formula & case & functional & remark & result \\
\hline
isolated neutral As–Y atom pair & lowest electronic state found, relative to the separate atoms & scalar-relativistic LDA & not checked against measurements & pair interaction energy at an interatomic distance of 0.7 Å 620.6 eV; pair interaction energy at an interatomic distance of 0.8 Å 374.9 eV; pair interaction energy at an interatomic distance of 0.9 Å 238.6 eV; pair interaction energy at an interatomic distance of 1 Å 156.0 eV; pair interaction energy at an interatomic distance of 1.1 Å 102.7 eV; pair interaction energy at an interatomic distance of 1.2 Å 67.41 eV \\
isolated neutral V–Mn atom pair & lowest electronic state found, relative to the separate atoms & scalar-relativistic r²SCAN & not checked against measurements; r2SCAN's free V atom has a configuration that isn't the lowest in CCSD(T) & pair interaction energy at an interatomic distance of 0.8 Å 149.8 eV; pair interaction energy at an interatomic distance of 0.9 Å 83.93 eV; pair interaction energy at an interatomic distance of 1 Å 46.58 eV; pair interaction energy at an interatomic distance of 1.1 Å 24.43 eV; pair interaction energy at an interatomic distance of 1.2 Å 11.50 eV; pair interaction energy at an interatomic distance of 1.3 Å 4.407 eV \\
isolated neutral N–Ir atom pair & lowest electronic state found, relative to the separate atoms & scalar-relativistic MP2 & not checked against measurements; lacks spin-orbit coupling, which matters here; far from CCSD(T), as second order isn't enough & pair interaction energy at an interatomic distance of 1.3 Å -1.737 eV; pair interaction energy at an interatomic distance of 1.4 Å -5.549 eV; pair interaction energy at an interatomic distance of 1.5 Å -7.374 eV \\
isolated neutral S–Nb atom pair & lowest electronic state found, relative to the separate atoms & scalar-relativistic MP2 & not checked against measurements & pair interaction energy at an interatomic distance of 2 Å -5.471 eV \\